compound; system; theory; remark; result
P diffusion along the Σ11 symmetric tilt grain boundary of fcc Cu with boundary plane (113) and tilt axis [11̄0]; -; PBEsol; the same calculation in r2SCAN missed its lab check; "activation energy including any defect formation (along [1-10]) 1.43 eV; activation energy including any defect formation (along [33-2]) 1.71 eV; activation energy in the easiest direction minus the bulk's -0.21 eV; activation energy in the easiest direction minus the bulk's, plus the segregation energy -0.44 eV"
P diffusion along the coincidence interface of Cu(111) with N-terminated TiN(111); matched at 4:3 surface cells, rotated by 30°, TiN strained by -2.4% and -2.4%; PBEsol; "the same calculation in r2SCAN missed its lab check; an idealized interface"; "activation energy including any defect formation (along [-101]) 2.09 eV; activation energy including any defect formation (along [1-21]) 2.09 eV; activation energy in the easiest direction minus the bulk's 0.45 eV; activation energy in the easiest direction minus the bulk's, plus the segregation energy 0.10 eV"
N diffusion along the Σ5 (001) twist grain boundary in bcc Mo; -; RPBE; the same calculation in r2SCAN missed its lab check; "activation energy including any defect formation (along [310]) 1.57 eV; activation energy including any defect formation (along [-130]) 1.57 eV; activation energy in the easiest direction minus the bulk's 0.89 eV; activation energy in the easiest direction minus the bulk's, plus the segregation energy -1.54 eV"
in-plane Ti diffusion at the Ir(111)/TiN(111) coincidence interface (N-terminated TiN); near-coincidence 16:13 cell, rotated through 13.9°, TiN layer under 0.8% and 0.8% in-plane strain; r²SCAN; "this method missed its lab check; an idealized interface"; "activation energy including any defect formation (along [-101]) 2.36 eV; activation energy including any defect formation (along [1-21]) 2.36 eV; activation energy in the easiest direction minus the bulk's -2.08 eV; activation energy in the easiest direction minus the bulk's, plus the segregation energy -3.44 eV"
titanium diffusion along the (001) Σ5 twist boundary in fcc Al; -; RPBE; "the same calculation in r2SCAN missed its lab check; may depend on the cell's width"; "activation energy including any defect formation (along [310]) 1.63 eV; activation energy in the easiest direction minus the bulk's -0.42 eV; activation energy in the easiest direction minus the bulk's, plus the segregation energy -0.63 eV"
H diffusion along the Σ7 (21-30)[0001] symmetric tilt grain boundary in hcp Ru; -; r²SCAN; this method missed its lab check; "activation energy including any defect formation (along [0001]) 0.13 eV; activation energy including any defect formation (along [4-510]) 0.96 eV; activation energy in the easiest direction minus the bulk's -0.39 eV; activation energy in the easiest direction minus the bulk's, plus the segregation energy -0.69 eV"
GB diffusion of Be in the Σ5 (310)[001] symmetric tilt GB of fcc Rh; -; RPBE; the same calculation in r2SCAN missed its lab check; "activation energy including any defect formation (along [001]) 1.41 eV; activation energy including any defect formation (along [1-30]) 1.49 eV; activation energy in the easiest direction minus the bulk's -1.37 eV; activation energy in the easiest direction minus the bulk's, plus the segregation energy -2.25 eV"
Cu diffusion along the coincidence interface of Rh(111) with O-terminated α-quartz SiO2(0001); matched at 13:4 surface cells, rotated by 13.9°, SiO2 strained by -1.5% and -1.5%; RPBE; "the same calculation in r2SCAN missed its lab check; an idealized interface"; "activation energy including any defect formation (along [-101]) 1.54 eV; activation energy including any defect formation (along [1-21]) 1.54 eV; activation energy in the easiest direction minus the bulk's -1.67 eV; activation energy in the easiest direction minus the bulk's, plus the segregation energy -2.30 eV"